{"formula": "Hf11Sn2N10", "sg": "P-6m2", "xc": "r2SCAN", "G [GPa]": 137, "modulus of elasticity in tension [GPa]": 338}
{"formula": "SrMg₂Ge₂", "sg": "I4/mmm, no. 139", "xc": "r2SCAN", "volume per atom [Å3/atom]": 23.4}
{"formula": "Be₄PaN₄", "sg": "P4/nbm, no. 125", "case": "neutral N monovacancy (V_N), N-rich regime", "xc": "r2SCAN", "ΔE_f [eV]": 4.24}
{"formula": "Hf₃SnO₈", "sg": "P2, no. 3", "case": "(111̄) face", "xc": "r2SCAN", "surface energy per unit area [J/m²]": 1.53}
{"formula": "MgPt2Sn3", "sg": "Pn-3m", "case": "(211) surface", "xc": "r2SCAN", "surface energy per unit area [J/m²]": 1.06}
{"formula": "AlGe₈", "sg": "C2/m, no. 12", "xc": "r2SCAN", "B_0 [GPa]": 67}
{"formula": "Sc₂Mg₂Zr₂Nb₄NiAl₉", "sg": "R3̄m, no. 166", "xc": "r2SCAN", "G [GPa]": 81, "modulus of elasticity in tension [GPa]": 197}
{"formula": "KRhGeSeS3", "sg": "R-3", "xc": "r2SCAN", "volume per atom [Å3/atom]": 26.4}